Computed values

According to HSE06 (partly with r2SCAN force constants) + T-matrix and Boltzmann transport, Nb at the C position (Nb_C) in beta-SiC (q = +3, Nb relaxed into a vacancy–Nb_i-like complex, phonon–electron scattering omitted, n_def = 1 × 10^20 cm^-3) (remark: the same calculation in r2SCAN missed its lab check on dopants that give free carriers; the defect's scattering is probably a little low; may not be converged in the phonon mesh) has a lattice thermal conductivity κL at 300 K including only the force-constant perturbation of the defect of 202 W/m-K.
At the LAK on r2SCAN geometries level, a Zn atom (bonded to 4 O; 2.42 Å from the defect) at interstitial H (charge +1; as a hydroxyl; nearest metals Zn at 2.3 Å, Zn at 2.4 Å, In at 2.7 Å, In at 2.8 Å and Ga at 2.9 Å) in In-Ga-Zn oxide (amorphous, 4:2:3 metal atomic ratio) (remark: such values missed their lab check; a learned potential made the glass; the structure isn't a minimum in HSE06; includes a lasting rearrangement of the glass) shows a ⁶⁷Zn quadrupole coupling constant (C_Q) of 13.3 MHz.
At the CCSD(T)//ωB97X-D3(BJ) level, the gas-phase dissociative electron attachment e⁻ + ReO3(OMe) → ReO3⁻ + OCH3 (remark: not checked against measurements; some of this molecule's thresholds have a large triples correction) shows a thermodynamic threshold (T = 0 K) of 0.70 eV.
At the r2SCAN+rVV10 level, the band of the bend of OH bonded to Si (mixed with the rock of CH3 bonded to N; the highest in wavenumber of 3 such; one mode per cell) at the reacting site before the step O-H* + O-SiMe2(NMe2)* → (O)2SiMe2* + HNMe2 (earlier: SiMe2(NMe2)2 binds at O-H and loses NMe2 as HNMe2) on amorphous SiO2 surface carrying 4.1 × 10¹⁴ OH/cm² (supercell cross-section 1.5 nm²) (remark: one small patch, and a learned potential made the glass) shows a relative weight of the specified vibration in the band of 40 %.